Calculated properties

SiPh(OMe)3 adsorbed on α-cristobalite SiO2(101) with 4.9 single silanols per nm², coverage 0.61 × 10¹⁴ cm⁻², molecular state / RPBE-D3//r²SCAN+rVV10 (remark: the same calculation in r2SCAN+rVV10 missed its lab check) / energy of adsorption, negative when adsorption is favorable -0.97 eV